Task: estimate the AM05 result for GaLuO$_3$ in #44.
Answer: mean electron effective mass 0.30 electron masses

Task: estimate the DFT (PBE) result for ordered W$_{0.5}$Mo$_{0.5}$S$_2$ in #187 (ε_[11$\bar{2}$0] = +2%, uniaxial) (remark: doubtful).
Answer: mean electron effective mass 0.59 electron masses